Simulation summary

HSE06 predicts that the Ca_Hf–Nb_Hf pair in baddeleyite-type HfO2 (charge -2, spin 1/2, about C1 symmetry, nucleus: O with 1 Hf at 1.98 Å, 1 Nb at 1.99 Å and 1 Ca at 2.33 Å, 1.99 Å from the atom with the most spin) has an isotropic ¹⁷O hyperfine coupling a of 3.69 MHz, an axial ¹⁷O hyperfine coupling b (A∥ = a + 2b) of -5.46 MHz, a net spin on the atom (in its Voronoi cell) of 0.045 electrons and a net p spin on the atom (in its PAW sphere) of 0.011 electrons.
HSE06 predicts that the Ga_Al–V_O pair in theta-Al2O3 (charge +1, spin 1/2, on the Al site with 4 O at a mean 1.77 Å and the O site with 3 Al at a mean 1.83 Å, about Cs symmetry, nucleus: O with 2 Al at 1.75 to 1.87 Å and 1 Ga at 1.83 Å, 1.83 Å from the atom with the most spin, mean of 2 alike) (remark: this charge is never the stable one) has an isotropic ¹⁷O hyperfine coupling a of -35.7 MHz, an axial ¹⁷O hyperfine coupling b (A∥ = a + 2b) of -11.1 MHz, a quadrupole coupling eQVzz/h of ¹⁷O of 5.09 MHz, a field-gradient asymmetry η of 0.68, a net spin on the atom (in its Voronoi cell) of 0.064 electrons and a net s spin on the atom (in its PAW sphere) of 0.004 electrons.